First-principles data

iron platinum, (110) thin film, about 11 Å thick ({100} on the underlying cubic axes), with Si for the outermost Fe by DFT-PBE → density of states within about 0.2 eV of the Fermi energy 0.506 states/eV per atom, maximum atom-resolved spin moment 3.067 μB
SnSi$_5$C$_6$ (R3, #146), nitrogen on the carbon site (site 4 of 4), 1 in 12 by PET-OMAD-S+D3(BJ) (machine-learned potential) → energy of substitution -1.02 eV
(110) VTaC$_2$ surface (P4/mmm, #123), 6.5 Å film by DFT-PBEsol → density of states within about 0.2 eV of the Fermi energy 0.654 states/eV per atom
VW (Cmmm, #65) by SevenNet-0 (machine-learned potential) → formation energy -0.16 eV/atom
HfAl (P4/mmm, #123) by AM05 → density of states within about 0.4 eV of the Fermi energy 0.719 states/eV per atom
titanium dioxide (Pnma, #62), vanadium on the titanium site, 1 in 8 by DFT-PBEsol → net spin magnetic moment per cell 1 μB, maximum atom-resolved spin moment 0.950 μB
YAl2N3 (Cmc21), (110) surface, 10.0 Å film by DFT-PBEsol → E$_{surf}$ 1.76 J/m2
Ti$_2$Ni$_2$GeSi (P2$_1$/m, #11) by DFT-PBE → average nearest-neighbor distance around Ge (CN = 9) 2.536 Å
(11-20) ordered In$_{0.6}$Al$_{0.4}$As surface (R3m, #160), 8.4 Å film by DFT (r2SCAN) → CBM depth below vacuum 3.85 eV
(001) ordered TiGe$_{0.5}$Si$_{1.5}$ surface (P2/c, #13), 6.4 Å film by DFT-PBEsol → density of states within about 0.2 eV of the Fermi energy 0.805 states/eV per atom
PtAl (P4/mmm), (110) surface, 9.0 Å film by DFT-PBEsol → density of states within about 0.2 eV of the Fermi energy 0.313 states/eV per atom
W2MoSi6 (C222) by DFT-PBE → cell length a 4.616 Å, unit cell dimension b 8.005 Å, c 6.637 Å
(100) PtNi$_3$Al$_4$ surface (Cmmm, #65), 14.6 Å film by PET-OMat-S (machine-learned potential) → E$_{surf}$ 2.02 J/m2
ordered GaSe$_{0.5}$S$_{0.5}$ (C2/m, #12), 2D sheet, 2 layers by rev-vdW-DF2 → CBM depth below vacuum 4.27 eV
(100) LaMnFeGe$_2$ surface (I-4m2, #119), 6.2 Å film by DFT-PBE → net magnetization 0.86 μ_B/atom
SnGeSi$_4$ (Cm, #8) by DFT (LDA) → density of states within about 0.4 eV of the Fermi energy 0.050 states/eV per atom
(11-20) MgZn$_2$Te$_3$ surface (P3m1, #156), 4.4 Å film by HSE06@PBE → calculated bandgap 3.33 eV
zincblende Sn$_{0.5}$Ge$_{0.5}$, aluminum on the tin site, 1 in 16 by DFT-PBEsol → energy of substitution 0.09 eV
TaVSn$_4$S$_2$Se$_{10}$, 2D sheet by DFT-PBE → formation energy -0.47 eV/atom
MoWReS$_6$ (Cm, #8) by DFT (LDA) (remark: doubtful) → density of states within about 0.4 eV of the Fermi energy 0.405 states/eV per atom
Mg$_{16}$In$_2$Al$_3$Sn$_3$ (P1, #1), far pair by PET-MAD-S 1.6 (machine-learned potential) → energy of the pair relative to the two isolated defects -0.009 eV
(110) ordered Ta$_{0.5}$Nb$_{0.5}$Ru surface (P4/mmm, #123), 6.5 Å film by DFT-PBE → density of states within about 0.2 eV of the Fermi energy 0.847 states/eV per atom
LiNbO3-type LiOsO3 (R3c), (11-20) surface, 7.6 Å film by DFT-PBEsol → average nearest-neighbor distance 1.870 Å, film thickness measured between the outermost atomic centers 7.752 Å, minimum nearest-neighbour distance 1.749 Å
(10-10) V$_2$WC$_3$ surface (P-62c, #190), 8.5 Å film by DFT-PBE → density of states within about 0.2 eV of the Fermi energy 0.502 states/eV per atom
CuNiTe2, (10-10) film, about 7 Å thick, with Se for the outermost Te by PW91 → workfunction 5.14 eV
Cd (Fm-3m), (111) surface, 7.6 Å film by PW91 (remark: doubtful: the k-mesh, or the interpolation on it, may be too coarse) → density of states within about 0.2 eV of the Fermi energy 0.309 states/eV per atom
tantalum pentoxide (Pbam, #55) by HSE06@PBE → calculated maximum gap around the Fermi energy 4.828 eV, calculated energy gap between occupied and unoccupied states 4.828 eV [experiment: Ta2O5 (phase not stated): band gap 3.85 eV (crystalline)]
(11-20) InAlPAs surface (R3m, #160), 8.2 Å film by RPBE+D3 → calculated lowest direct band-gap energy E$_{dir}$ 1.549 eV
(10-10) titanium surface (P6/mmm, #191), 6.6 Å film by rev-vdW-DF2 (remark: doubtful: it includes the strain energy of another functional's geometry) → E$_{surf}$ 2.63 J/m2 [experiment: Ti (P63/mmc): mean surface energy 1.7 J/m²]
W (Im-3m), Cu substituting for W, 1 in 32 by RPBE → density of states within about 0.4 eV of the Fermi energy 0.467 states/eV per atom
(100) SrNi$_2$Ge$_2$ surface (I4/mmm, #139), 8.4 Å film by DFT-PBEsol (remark: doubtful: it includes the strain energy of another functional's geometry) → E$_{surf}$ 1.16 J/m2
VCr$_2$Se$_2$Te$_4$, 2D sheet by DFT (r2SCAN) → density of states within about 0.4 eV of the Fermi energy 0.407 states/eV per atom, spin polarisation in the vicinity of the Fermi level 44.14 %, maximum atom-resolved spin moment 2.613 μB